- bare C54-TiSi2(001) slab, inhibitor layer of butylphosphonic acid (bound by BuPO3H2 → PC4H10O3* + H*), 1.57 nm² supercell, coverage of 0.6 molecules/nm²: r2SCAN+rVV10 (remark: sensitive to the site; the slab has a lower form) mean length of the O-Ti bonds to the surface 2.03 Å, mean Bader charge of a molecule's largest adsorbed fragment -0.76 e, change in the cell's dipole moment from the uninhibited surface (positive if its positive end points outward) 0.35 e Å
- bare TiN(100), inhibitor layer of acetic acid (bound by AcOH → C2H3O2* + ½ H2), 1.78 nm² cell, 0.6 molecules per nm²: r2SCAN+rVV10 mean length of the O-Ti bonds to the surface 2.09 Å, mean Bader charge of a molecule's largest adsorbed fragment -0.75 e, change in the cell's dipole moment from the uninhibited surface (positive if its positive end points outward) -0.04 e Å